Simulation summary

rhombohedral Cd₂Hg₂BeTe₅ (space group No. 160)
functional: PBEsol+D3(BJ)
remark: doubtful: the gap is so narrow that the bands may be crossed or inverted
calculated band gap: 0.12 eV

trigonal WMo₃S₅Se₃ (space group No. 156), +1.6% biaxial strain in the (0001) plane
functional: PBE+D3(BJ)
lattice constant a: 3.247 Å
lattice constant c: 24.51 Å
density: 6.448 g/cm³
mean distance to the nearest neighbour: 2.446 Å
shortest distance from Mo to its first shell of neighbours: 2.412 Å
longest distance from Mo to its first shell of neighbours: 2.531 Å

tetragonal Sn₂Ni₂La (space group No. 139), at 8 GPa
functional: MACE-MPA-0 (machine-learned potential)
volume: 19.7 Å³/atom

CdCo3O4 (space group Pm-3m)
functional: PET-OMat-S (machine-learned potential)
remark: not the ground state
bulk modulus: 151 GPa